Computed values

Al(CH3)Cl2* → AlCl2* + CH3* on W(110) by rev-vdW-DF2 (remark: this method puts whole depositions too far uphill; a pose with a barely broken bond is lower) => reaction energy at infinite separation of the adsorbed species -0.13 eV
otherwise H-terminated Si(001)-(2×1), reaction GeH3* → GeH* + H2(g) (elimination from an adsorbed fragment; the group's H leaves with one of its own H atoms) at the two atoms of one dimer (Si-GeH3 and Si-H), cell cross-section 2.36 nm² parallel to the surface by ωB97M-V//r2SCAN+rVV10 with a CCSD(T) cluster correction (remark: not checked against measurements; the surface rearranged as it relaxed) => ΔE_rxn (separated products) 1.48 eV, ΔE_r to the adsorbed product state, prior to desorption 1.42 eV, product desorption energy 0.06 eV
a-SiO2 with a surface OH coverage of 4.1 per nm², reaction [C6H4N3]* + MoO2Cl2 → Cl* + [C6H4N3]MoO2Cl at a full inhibitor layer of benzotriazole (bound by benzotriazole + OH* → C6H4N3* + H2O; 2.1 per nm²), less one molecule per cell,, cell footprint 1.45 nm² by optB88-vdW//r2SCAN+rVV10 (remark: not checked against measurements; one patch of a glass that a learned potential made; the reference layer relaxed to a lower form; the separated products may be too high; the slab has a lower form) => reaction energy including product desorption, relative to the separated reactants 0.97 eV
the reaction MoCl2* → MoCl* + Cl* on Mo(110) precovered with 6.2 I per nm², 1.12 nm² cell by r2SCAN+rVV10//rev-vdW-DF2 (remark: this method puts whole depositions too far uphill) => reaction energy at infinite separation of the adsorbed species -0.52 eV
dissociation of adsorbed CCHCHCHC(C)CHC into adsorbed CCHC(C)CHCCHC and H on Ru(10-11) by RPBE//rev-vdW-DF2 (remark: not checked against measurements) => reaction energy at infinite separation of the adsorbed species -0.38 eV
Al2O3 (amorphous, 7.2 surface F per nm²), reaction F* + HfCl4 → Cl* + HfFCl3, cell footprint 1.11 nm² by HSE06-D3(BJ)//r2SCAN+rVV10 (remark: not checked against measurements; one patch of a glass that a learned potential made; other bonds change too; the slab has a lower form) => reaction energy with the products still adsorbed, referenced to the separated reactants -1.66 eV, reaction energy including product desorption, relative to the separated reactants -0.03 eV, by-product desorption energy 1.64 eV
dissociation of adsorbed MoOI3 into MoOI2* and I* on Si-terminated t-MoSi2(112) (tetragonal) by r2SCAN+rVV10//rev-vdW-DF2 (remark: this method puts whole depositions too far uphill) => reaction energy at infinite separation of the adsorbed species -0.53 eV
the reaction SiO* → O* + Si* on Al/Ir-terminated IrAl(110) by rev-vdW-DF2 (remark: not checked against measurements; a pose that displaces a surface atom is lower) => reaction energy at infinite separation of the adsorbed species 0.20 eV
otherwise unpassivated Si(001)-(2×1), reaction CH3* + H* → CH4(g) (recombinative desorption) at the two atoms of one dimer (Si-CH3 and Ge-H), cell cross-section 2.36 nm² parallel to the surface by rev-vdW-DF2//r2SCAN+rVV10 (remark: not checked against measurements; other bonds change too; the surface rearranged as it relaxed) => ΔE_rxn (separated products) 1.16 eV, ΔE_r to the adsorbed product state, prior to desorption 0.98 eV, product desorption energy 0.18 eV
dissociation of adsorbed CH3CH into adsorbed CH3C and H on Ir(111) by r2SCAN+rVV10//rev-vdW-DF2 (remark: not checked against measurements) => reaction energy at infinite separation of the adsorbed species -1.06 eV
reaction AlH2(iPr-amd)* → AlH(iPr-amd)* + H* on Cu(111), iPr-amd: N,N'-diisopropylacetamidinate by r2SCAN+rVV10//rev-vdW-DF2 (remark: this method puts whole depositions too far uphill) => reaction energy at infinite separation of the adsorbed species -0.40 eV
dissociation step *Rh(CH2CHCH2)(CO) → *Rh(CO) + *CH2CHCH2 on the (110) facet of RhAl terminated by both Al and Rh by rev-vdW-DF2 (remark: this method puts whole depositions too far uphill) => reaction energy at infinite separation of the adsorbed species 0.48 eV
reaction Ti(N(CH3)2)2Cp(NH)* → Ti(N(CH3)2)2CpN* + H* on N/Ti-terminated TiN(100) by optB88-vdW//rev-vdW-DF2 (remark: this method puts whole depositions too far uphill) => reaction energy at infinite separation of the adsorbed species 0.73 eV
(111)-oriented aluminum with a clean surface, etch step ClF3(g) → Cl (on 1 Al) + 2 F (each on 1 Al) + F (on 2 Al) (ClF3 breaking its Cl-F bond), simulation cell with a 1.10 nm² cross-section parallel to the surface by r2SCAN+rVV10 (remark: not checked against measurements) => ΔE_rxn (separated reactants → product) -12.34 eV
the reaction CH3NHCH2* → CH3NHCH* + H* on Rh(111) by r2SCAN+rVV10//rev-vdW-DF2 (remark: not checked against measurements; the slab's lower magnetic state isn't used) => reaction energy at infinite separation of the adsorbed species -0.22 eV
amorphous Si3N4 with 4.3 NH2 and 4.3 NH per nm², etch step (*N)3Si(OH) + H2O(g) → (*N)2Si(OH)2 + *NH (H2O breaking the Si-N back bond, with a neighbouring group of the surface as the proton's relay), at the Si that starts bonded to O at 1.65, N at 1.74, N at 1.75 and N at 1.77 Å, whose 1.75 Å bond breaks, 1.16 nm² cell by RPBE//r2SCAN+rVV10 (remark: not checked against measurements; its edge-sharing tetrahedra may be unusually reactive; one patch of a glass that a learned potential made; one site of one small amorphous model; the surface is metastable, as it has a lower form) => ΔE (separated reactants → product) 0.02 eV
the reaction Ti(cyclo[CCHCHCHCH])* → Ti* + cyclo[CCHCHCHCH]* on Si-terminated C54-TiSi2(111) by optB88-vdW//rev-vdW-DF2 (remark: this method puts whole depositions too far uphill; the surface itself rearranges) => reaction energy at infinite separation of the adsorbed species 1.43 eV
AlH(CH3)2* + ScBr3* -> AlH(CH3)2Br* + ScBr2* on Al/Sc-terminated Al3Sc (111) by RPBE//rev-vdW-DF2 (remark: this method puts whole depositions too far uphill) => reaction energy at infinite separation of the adsorbed species 0.76 eV
reaction cyclo[C(CH2CH3)(SiH3)CHCHCHCH]* → cyclo[C(CH2CH3)(SiH2)CHCHCHCH]* + H* on Ni/Si-terminated NiSi(010) (axes b < a < c) by rev-vdW-DF2 (remark: not checked against measurements) => reaction energy at infinite separation of the adsorbed species -0.48 eV
clean Si(001)-2×1, strained by +3.0% in its plane, reaction Ga (adatom) + Si (top layer) → Ga (top layer) + Si (adatom) (an adatom's exchange into the top layer), 2.51 nm² cell by r2SCAN+rVV10 (remark: not checked against measurements; a bare dimer is flat rather than buckled in some state; on this stretched face a flat dimer may be lower) => ΔE_rxn -0.05 eV
reaction Al(CH3CH(CH2)CH3)(Cp)* → Al(Cp)* + CH3CH(CH2)CH3* on Al-terminated RuAl(100) by r2SCAN+rVV10//rev-vdW-DF2 (remark: this method puts whole depositions too far uphill) => reaction energy at infinite separation of the adsorbed species 0.68 eV
the reaction cyclo[CH(SiH2)CHCHCHCH]* → cyclo[CH(SiH)CHCHCHCH]* + H* on Ru/Si-terminated CsCl-type RuSi(110) by r2SCAN+rVV10//rev-vdW-DF2 (remark: not checked against measurements) => reaction energy at infinite separation of the adsorbed species 0.20 eV